Simulation summary

compound, system, functional, remark, stable charge state throughout the Si band gap [e]
an O vacancy with added 2 H near the interface of Hf0.5Zr0.5O2/SiO2 on Si(001), "0.1 Å into the amorphous Hf0.5Zr0.5O2 from interface 2, the first interface of SiO2 with Hf0.5Zr0.5O2", TASK, one site in one model; shallow levels aren't counted; includes a wider rearrangement of the stack, 0.00
O vacancy near the HfSiO4-on-Si(001) interface after F addition to the defect, "0.4 Å into the amorphous HfSiO4 from interface 1, the upper (001) face of silicon against HfSiO4", HSE06, one site in one model; shallow levels aren't counted, 1
interstitial O near the interface of SiO2 on Si(111), "2.8 Å into the Si from interface 1, bonded to 2 Si at charge 0", HSE06, one site in one model; shallow levels aren't counted, 0.00
a Si vacancy with added 4 H near the interface of Si2N2O on Si(001), 3.5 Å into the Si from interface 1, HSE06, one site in one model; shallow levels aren't counted, 0.00